Computed values

compound  space group  case  functional  largest spin moment on one atom [μB]
tetragonal RbCuMnTe$_{2}$  I$\bar{4}$m2, No. 119  uniaxial strain ∥ [001]: +2.4%, transverse dimensions constant  mBJ  4.163
VSe  Cmcm  -  LDA+U  2.560
Gd2CuO4  I4/mmm  -2.4% uniaxial strain along [100]  HSE03  6.841
rhombohedral NiCo$_{2}$TiO$_{6}$  R3, No. 146  -  optB88-vdW  1.373
orthorhombic Li$_{3}$UO$_{4}$  Cmmm, No. 65  -  r²SCAN  1.090
MnTiF6  P-1  -2% biaxial strain in the (010) plane  HSE12s  4.458
InMgTiCl6  P312  on the lattice of InCdTiCl6  HSE  0.897
monoclinic C$_{4}$H$_{12}$Br$_{4}$CuN$_{2}$  C2/c, No. 15  under 9 GPa pressure  r2SCAN+D4  0.473
trigonal CaMnF$_{6}$  P312, No. 149  -  rSCAN  2.506
triclinic Mg$_{2}$CuAs$_{2}$O$_{8}$  P$\bar{1}$, No. 2  -  GGA-PBEsol  0.604
triclinic CrPtF$_{6}$  P$\bar{1}$, No. 2  AFM, alternating (010) planes  r²SCAN  2.739
tetragonal Ti$_{2}$Mn$_{2}$Ir$_{2}$GaAl  P$\bar{4}$m2, No. 115  -  HSE  1.346